First-principles data

| Formula | Space group | Case | Functional | Remark | Result |
|---|---|---|---|---|---|
| chalcopyrite CuBSe2 | - | In atom occupying a Cu lattice site, 1 in 10 | HSE06 | doubtful: it includes the strain energy of another functional's geometry | energy of substitution 2.9 eV |
| Zn5SeTe4 | Cm | - | r²SCAN | - | minimum interatomic distance 2.469 Å |
| CsCl-type PdIn | - | Si atom occupying an In lattice site, 1 in 16 | HSE06 | doubtful | energy of substitution 0.9 eV |
| lanthanum ruthenium platinum arsenide La2RuPt3As4 | P-4m2 | - | PBEsol | - | N(E) within ~0.4 eV of E_F 0.511 states/eV per atom |
| titanium vanadium carbide TiVC2 | P63/mmc | (11-20) slab, 4.5 Å film | HSE06 | doubtful: the cells may be in different spin or electronic states, so their differences needn't come from the stated change | electron work function 3.8 eV |
| Ba4AsSe2Cl | P2/m | Si atom occupying an As lattice site, 1 in 4 | HSE06 | - | calculated largest gap near E_F 0.678 eV; calculated energy gap between occupied and unoccupied states 0.678 eV; total spin magnetic moment of the cell 1 μB; maximum local spin moment 0.545 μB |
| titanium chromium aluminum carbide Ti3CrAl2C2 | P3m1 | neutral Al vacancy (next to 6 Al, 3 Cr and 3 Ti), 32-atom cell, from the pure elements | HSE06 | doubtful: it includes the strain energy of another functional's geometry | formation energy 0.6 eV |
| Ti12Ir2CuNi intermetallic | Fm-3 | - | r²SCAN | - | formation energy from the elements -0.4 eV atom⁻¹ |
| CaNiSb2 | P4/nmm | - | r2SCAN+rVV10 | - | formation energy from the elements -0.6 eV atom⁻¹ |
| Ga7AlTe2Se6 | P3m1 | I substituting for Se (site 5 of 6), 1 in 18 | HSE06+D3(BJ) | doubtful | calculated largest gap near E_F 1.307 eV |
| SnSi5C3Ge3 | Pmm2 | B atom occupying a C lattice site (site 1 of 3), 1 in 12 | r2SCAN+SOC | doubtful: it includes the strain energy of another functional's geometry | energy of substitution -0.9 eV |
| CaAuCuGe2 | I-4m2 | - | LDA | - | calculated E_gap 0.0 eV |
| scandium indium selenide ScInSe2 | R-3m | - | r²SCAN | - | volume 26 A^3/atom |
| ZrGeO4 | P21/c | - | r2SCAN+rVV10 | - | calculated E_gap 3.1 eV |
| Pt2Al3 intermetallic | P-3m1 | Ta atom occupying a Pt lattice site, 1 in 18 | OFR2 | doubtful: it includes the strain energy of another functional's geometry | energy of substitution 4.8 eV |
| Zn3S2Te | Imm2 | neutral Zn vacancy (next to 3 S and 1 Te), 30-atom cell | HSE06 | doubtful | total spin magnetic moment of the cell 0.500 μB; maximum local spin moment 0.124 μB |
| Sc2GeSb2Te7 | P-3m1 | Bi substituting for Te (next to 3 Sc), 1 in 21 | HSE06 | doubtful: it includes the strain energy of another functional's geometry | energy of substitution 2.4 eV |
| Ta13W3 | Amm2 | neutral Ta vacancy (site 2 of 7), 32-atom cell | N12 | - | N(E) within ~0.4 eV of E_F 1.111 states/eV per atom |
| TiCoAl2 | R3m | (11-20) surface, 8.5 Å film | r²SCAN | - | calculated E_gap 0.0 eV |
| LiNbOsSn intermetallic | F-43m | (110) slab, 6.7 Å film | PBEsol+DMFT | - | largest long-lived d-shell local moment in the paramagnetic state 0.215 μB; maximum equal-time d-shell moment 1.765 μB; QP mass enhancement 1.071 |
| TaSSe | - | Br atom occupying a S lattice site in a sheet, 1 in 12 | PBEsol | - | energy of substitution -0.3 eV |
| HfZr3N2 | Amm2 | S substituting for N (next to 1 Hf and 5 Zr), 1 in 8 | vdW-DF3-opt2 | - | N(E) within ~0.4 eV of E_F 0.483 states/eV per atom |
| calcium magnesium telluride Ca2MgTe3 | Immm | - | PBEsol | - | threshold energy for strong absorption (10 per micrometer) 2.773 eV; spectral reflectance at 589 nm 29.10 %; refractive index at 589 nm 3.340; Im(ñ) at 589 nm 0.089; refractive index at 193 nm 1.252; Im(ñ) at 193 nm 2.261 |
| KV2Br3Cl3 | Cm | - | MS-PBEl | doubtful: it includes the strain energy of another functional's geometry | formation energy from the elements -1.4 eV atom⁻¹ |